Calculated properties

monoclinic HfO2 (P21/c), Al on Hf's site next to Ti on Hf's site, charge -1 by r²SCAN (remark: such values missed their lab check) -> O 1s binding energy shift from the defect-free crystal in the initial-state approximation, for one atom 1.2 Å from the defect centre (lower value of 2 site types at this distance) -0.22 eV, initial-state chemical shift of the oxygen 1s binding energy, referenced to the perfect lattice, for the atom with the higher value of 2 distinct kinds lying 1.2 Å from the centre of the defect -0.08 eV, ΔE_B(O 1s) w.r.t. perfect bulk (initial-state approx., 1 atom, 2.3 Å from defect center) 0.18 eV, ΔE_B(O 1s) w.r.t. perfect bulk (initial-state approx., 1 atom, 2.5 Å from defect center) -0.42 eV, ΔE_B(O 1s) w.r.t. perfect bulk (initial-state approx., 1 atom, 2.6 Å from defect center) -0.32 eV, ΔE_B(O 1s) w.r.t. perfect bulk (initial-state approx., 1 atom, 2.7 Å from defect center) -0.31 eV
β-Ga2O3 (C2/m), (Be_Ga + F_O) complex, 0 charge state, on the gallium site coordinated by 4 O at 1.84 to 1.87 Å and the oxygen site coordinated by 3 Ga at 1.84 to 1.94 Å by r²SCAN (remark: such values missed their lab check) -> initial-state O 1s core-level binding-energy shift relative to the perfect crystal, averaged over 2 atoms 2.0 Å from the defect center -0.45 eV, ΔE_B(O 1s) w.r.t. perfect bulk (initial-state approx., 1 atom, 2.2 Å from defect center) -0.50 eV, initial-state O 1s core-level binding-energy shift relative to the perfect crystal, averaged over 2 atoms 3.1 Å from the defect center 0.10 eV, initial-state O 1s core-level binding-energy shift relative to the perfect crystal, averaged over 2 atoms 3.2 Å from the defect center 0.01 eV, ΔE_B(O 1s) w.r.t. perfect bulk (initial-state approx., 1 atom, 3.7 Å from defect center) 0.22 eV, initial-state O 1s core-level binding-energy shift relative to the perfect crystal, averaged over 2 atoms 3.8 Å from the defect center 0.11 eV